Crystal; System; Functional; Remark; ICOHP before modification, averaged over the intact back bonds between Ge and lifted surface Si bound to 3 added Br [eV]; ⟨ICOHP⟩ of intact Si–Ge back bonds after modification (lifted surface Si carrying 3 added Br) [eV]
initially bare Si0.5Ge0.5(100), with buckled dimers (p(2×2)), after adsorbing 9.8 Br per nm²; 1.23 nm² surface cell; r2SCAN+rVV10; "a rebuilt layer, which a real surface needn't reach; from a provisional projection; one random arrangement of the alloy"; -5.01; -4.77